First-principles data

RPBE predicts that a (2 1 0) slab of CoB (Pnma, orthorhombic) (remark: on (210), N next to B and Co, H to Co) has an activation barrier Ea for dissociating gaseous NH3 on the surface, calculated with the RPBE functional of 0.62 eV, a RPBE activation energy for NH3* dissociation of 1.28 eV and a RPBE transition-state energy for NH3 dissociation of 0.62 eV.
RPBE predicts that the (001) surface of La18OTe35 (Pm) (remark: on the OTe8 side of (001), with the saddle 0.07 eV below the gas) has an activation barrier Ea for dissociating gaseous NH3 on the surface, calculated with the RPBE functional of 0.00 eV.